First-principles data

Formula & Symmetry & Functional & Mean Bader basin volume (Cd) [Å³] & Mean Bader basin volume (Sn) [Å³] & Mean Bader basin volume (Ge) [Å³] & Mean Bader basin volume (O) [Å³] \\
\hline
CdSnGeO5 & C2/c & r2SCAN & 15.2 & 9.7 & 7.8 & 13.8 \\